Simulation summary

r2SCAN gives La3NiPt2 (space group Pnma, #62) a theoretical band gap of 0.0 eV.